[r2SCAN] amorphous Si0.88Mg0.12O1.391N0.326 (remark: a learned potential made the glass): static dielectric constant = 5.50
[r2SCAN] amorphous 64.1SiO2-14.7Y2O3-13.5P2O5-7.7BaO (mol%) (remark: a learned potential made the glass): static dielectric constant = 7.17
[r²SCAN+rVV10] amorphous 28GeO2-22TiO2-50TeO2 (mol%) (remark: a learned potential made the glass): density = 4.837 g/cm³, Young's modulus E = 57.7 GPa, mean number of nearest neighbours around a cation = 4.36, mean bond length = 1.893 angstrom, energy of formation from the elements = -1.74 eV per atom
[r²SCAN with HSE06's shift] amorphous As40Te42Se18 (remark: a learned potential made the glass; this method failed a lab check: Tauc gap, between like materials): computed optical band gap Eg from the Tauc plot = 0.977 eV
[r²SCAN+rVV10] amorphous Si89B11 (mass density 2.244 g cm⁻³) (remark: a learned potential made the glass): Young's modulus E = 116 GPa, mean bond length = 2.299 angstrom, energy of formation from the elements = 0.302 eV per atom, pressure (−Tr(σ)/3) = -2.3 GPa
[a learned potential] amorphous Ge19Sb7S40Se34: density = 3.377 g/cm³, atomic density = 32.79 atoms/nm³
[r²SCAN with HSE06's shift] amorphous Ga30As11Se59 (remark: a learned potential made the glass; this method failed a lab check: Tauc gap, between like materials): computed optical band gap Eg from the Tauc plot = 1.66 eV
[r2SCAN] amorphous Zr0.58Al0.42O1.634N0.104 (remark: a learned potential made the glass): static dielectric constant = 18.0
[r²SCAN with HSE06's shift] amorphous 52.8SnO2-22.8ZnO-20.7WO3-3.6Ga2O3 (mol%) (remark: a learned potential made the glass): computed optical band gap Eg from the Tauc plot = 3.39 eV, real part of the refractive index at 633 nm = 2.033
[r²SCAN+rVV10] amorphous In71W16Mg13 oxide (remark: a learned potential made the glass): density = 6.693 g/cm³, Young's modulus E = 96.8 GPa, mean number of nearest neighbours around a cation = 5.56, mean bond length = 2.100 angstrom, energy of formation from the elements = -2.02 eV per atom
[r²SCAN with HSE06's shift] amorphous Sn55Ge25In20 oxide (remark: a learned potential made the glass): real part of the refractive index at 633 nm = 2.016
[r2SCAN] amorphous Fe60B22Zr18 (remark: a learned potential made the glass): density = 7.069 g/cm³, ⟨CN⟩ = 11.8, mean bond length = 2.569 angstrom, energy of formation from the elements = -0.0599 eV per atom
[r²SCAN with HSE06's shift] amorphous Al0.55Si0.45O0.827N0.599 (remark: a learned potential made the glass): computed optical band gap Eg from the Tauc plot = 5.05 eV, real part of the refractive index at 633 nm = 1.815
[r²SCAN+rVV10] amorphous Ta62Hf20Y18 oxide (remark: a learned potential made the glass): density = 7.763 g/cm³, Young's modulus E = 105 GPa, mean number of nearest neighbours around a cation = 6.07, mean bond length = 2.069 angstrom, energy of formation from the elements = -3.30 eV per atom
[HSE06] amorphous Ge40Sb10Si7Se43 (remark: a learned potential made the glass): computed band gap excluding tail states = 1.69 eV
[r²SCAN+rVV10] amorphous 70In2O3-16Al2O3-14Ga2O3 (mol%) (remark: a learned potential made the glass): density = 6.165 g/cm³, Young's modulus E = 109 GPa, mean number of nearest neighbours around a cation = 5.35, mean bond length = 2.082 angstrom, energy of formation from the elements = -2.03 eV per atom
[r²SCAN with HSE06's shift] amorphous Sb46Ge6Se48 (remark: a learned potential made the glass): real part of the refractive index at 1550 nm = 3.765
[r²SCAN with HSE06's shift] amorphous 53In2O3-47Ga2O3 (mol%) (remark: a learned potential made the glass): real part of the refractive index at 633 nm = 2.014
[r²SCAN+rVV10] amorphous 55TiO2-45ZrO2 (mol%) (remark: a learned potential made the glass): density = 4.681 g/cm³, Young's modulus E = 133 GPa, mean number of nearest neighbours around a cation = 6.10, mean bond length = 2.038 angstrom, energy of formation from the elements = -3.46 eV per atom
[r²SCAN with HSE06's shift] amorphous 81ZnO-19Ga2O3 (mol%) (remark: a learned potential made the glass): real part of the refractive index at 633 nm = 1.988
[r²SCAN with HSE06's shift] amorphous 58SiO2-42CaO (mol%) (remark: a learned potential made the glass): computed optical band gap Eg from the Tauc plot = 6.29 eV, real part of the refractive index at 633 nm = 1.612
[r2SCAN] amorphous 43.3GeO2-34TiO2-3.1Nb2O5-19.6TeO2 (mol%) (remark: a learned potential made the glass): static dielectric constant = 13.7
[r²SCAN with HSE06's shift] amorphous Zr76Ba17Ti7 oxide (remark: a learned potential made the glass): computed optical band gap Eg from the Tauc plot = 4.84 eV, real part of the refractive index at 633 nm = 2.111
[r2SCAN] amorphous As40Sb11Se49 (remark: a learned potential made the glass): static dielectric constant = 16.7
[r²SCAN+rVV10] amorphous Si88Li12 oxide (remark: a learned potential made the glass): density = 2.272 g/cm³, Young's modulus E = 68.0 GPa, mean number of nearest neighbours around a cation = 3.92, mean bond length = 1.662 angstrom, energy of formation from the elements = -2.93 eV per atom
[a learned potential] amorphous Ge20Sb13Te67: density = 5.599 g/cm³, atomic density = 29.11 atoms/nm³, ⟨r⟩ = 2.834
[r²SCAN with HSE06's shift] amorphous Hf93Zr7 oxide (remark: a learned potential made the glass): computed optical band gap Eg from the Tauc plot = 5.39 eV, real part of the refractive index at 633 nm = 2.104
[HSE06] amorphous Si69La25Ti6 oxide (remark: a learned potential made the glass): computed Eg including tail states = 5.41 eV
[r2SCAN] amorphous 58.8SiO2-17.6Al2O3-23.5GeO2 (mol%) (remark: a learned potential made the glass): static dielectric constant = 5.47
[r²SCAN+rVV10] amorphous Si0.92Mg0.08O1.396N0.349 (remark: a learned potential made the glass): density = 2.511 g/cm³, Young's modulus E = 101 GPa, mean number of nearest neighbours around a cation = 4.06, mean bond length = 1.693 angstrom, energy of formation from the elements = -2.50 eV per atom
[r2SCAN] amorphous Hf0.5Y0.5O0.968N0.521 (remark: a learned potential made the glass): static dielectric constant = 22.0
[r²SCAN+rVV10] amorphous As25Ge11Ga5Te59 (remark: a learned potential made the glass): density = 5.331 g/cm³, Young's modulus E = 21.4 GPa, ⟨CN⟩ = 2.68, mean bond length = 2.644 angstrom, energy of formation from the elements = 0.0422 eV per atom